Calculated properties

Formula  Space group  Case  Theory  Remark  Maximum host-atom displacement Δr_max [Å]
NaBaGaF6  P312, no. 149  neutral Vac_F, 27-atom simulation cell  HSE06  -  0.196
YZrP2  R-3m, no. 166  neutral Zr_i, 28-atom simulation cell  r2SCAN  -  1.162
In2Al5Sb7  I-4m2, no. 119  neutral Cu_i, 28-atom simulation cell  r2SCAN  -  0.327
CaRh2  Fd-3m  neutral N interstitial, 24-atom cell  r2SCAN  -  0.357
ZrSSe  Pnma  neutral F interstitial, 24-atom cell  r2SCAN  -  0.248
Cu3TaS3Te  R3m  neutral O interstitial, 32-atom cell  r2SCAN  -  0.745
LiCaUF8  I-4, no. 82  neutral Vac_F (3-fold site), 33-atom simulation cell  PBEsol  -  0.849
SrTeO4  I41/a  neutral O interstitial, 24-atom cell  r2SCAN  -  1.233
GeO2  Pna21, no. 33  neutral O_i, 24-atom simulation cell  r2SCAN  -  0.834
TiPtSi  Pnma, no. 62  neutral C_i, 24-atom simulation cell  r2SCAN  -  0.144
Zr2Ti3NbN6  P3m1, no. 156  neutral Nb_Ti (site 3 of 3), 48-atom simulation cell  r2SCAN  doubtful: the cells may differ in a second way, such as a distortion that only some of them made, so their differences needn't come from the stated change  0.126
Cr2NbMoN4  P3m1  neutral N interstitial, 32-atom cell  r2SCAN  doubtful  0.724
Bi2InSe4I  C2/m, no. 12  neutral Kr_i, 24-atom simulation cell  r2SCAN  -  1.374
CaPt3B  P-6m2, no. 187  neutral N_i, 30-atom simulation cell  r2SCAN  -  0.476
SmC3O6H3  R3m, no. 160  neutral Li_i, 26-atom simulation cell  PBEsol  -  2.094
SrPtCuZn  R3m, no. 160  neutral Sr_i, 32-atom simulation cell  r2SCAN  -  1.043
TiNbF6  Fm-3m, no. 225  neutral Ti_i, 32-atom simulation cell  r2SCAN  -  0.196
MnGa4Al  I4/mcm  neutral H interstitial, 24-atom cell  PBEsol  -  0.250
YCuO3  Pnma, no. 62  neutral O_i, 40-atom simulation cell  r2SCAN  -  0.371
ordered CoGe0.375Si0.625  R3, no. 146  neutral Co_Ge, 64-atom simulation cell  r2SCAN  -  0.165
Ga2Al4P3Sb3  Pm, no. 6  neutral P_i, 48-atom simulation cell  r2SCAN  -  1.311
Ba2CaAu  R3m, no. 160  neutral Ba_i, 28-atom simulation cell  r2SCAN  doubtful: the cell, or its vacuum, may be too small for this result  2.057
ordered Mg0.375Cd0.125Zn0.5S  Cm, no. 8  neutral S_i, 32-atom simulation cell  r2SCAN  -  1.027
Cs2Pt2NiSe4  Fmmm  neutral Cu interstitial, 36-atom cell  r2SCAN  -  0.173
La2NiAg  P21/m  neutral La interstitial, 32-atom cell  r2SCAN  -  0.544
Na4CoO4  P-1  neutral O vacancy (site 3 of 4), 36-atom cell  r2SCAN  not the ground state  0.519
V3Fe3Al2  R3m, no. 160  neutral vanadium on the Al site (next to 7 Fe and 7 V), 32-atom simulation cell  r2SCAN  doubtful  0.084
Hf5VC2N4  P3m1, no. 156  neutral Va_N (site 3 of 4), 48-atom simulation cell  r2SCAN  doubtful: the cells may differ in a second way, such as a distortion that only some of them made, so their differences needn't come from the stated change  0.150
Rb2ThCl2I4  C2/m, no. 12  neutral Vac_Cl, 36-atom simulation cell  r2SCAN  -  0.159
Ta5Nb2MoC8  C2/m, no. 12  neutral B_i, 32-atom simulation cell  r2SCAN  -  0.466
Mo3ReS6Te2  Pmm2, no. 25  neutral Te_i, 24-atom simulation cell  r²SCAN+D3(BJ)  -  2.863
NiAs-type MgSe  -  neutral Se_i, 36-atom simulation cell  r2SCAN  -  1.178